Calculated properties

According to DFT (r2SCAN), SrPd(SeO3)2 [C2/c] has an average Bader volume per Sr atom of 17.5 Å^3, an average Bader volume per Pd atom of 17.4 Å^3, an average Bader volume per Se atom of 15.0 Å^3 and an average Bader volume per O atom of 15.7 Å^3.

According to r²SCAN+rVV10, WMoTe2Se2 [P3m1] has an average Bader volume per W atom of 15.5 Å^3, an average Bader volume per Mo atom of 15.0 Å^3, an average Bader volume per Te atom of 28.6 Å^3 and an average Bader volume per Se atom of 25.2 Å^3.

According to DFT (r2SCAN), Ti10GeBi6 [P-31m] has a density of electronic states at εF of 0.65 per eV per atom.

According to r²SCAN+U+rVV10, CuPt2F12 [P-1] has a magnitude of the Cu spin magnetic moment with spin-orbit coupling of 0.83 μ_B, a magnitude of the Pt spin magnetic moment with spin-orbit coupling of 0.26 μ_B, a magnitude of the F spin magnetic moment with spin-orbit coupling of 0.07 μ_B and a net μ_spin (SOC) of 2.46 μB per formula unit.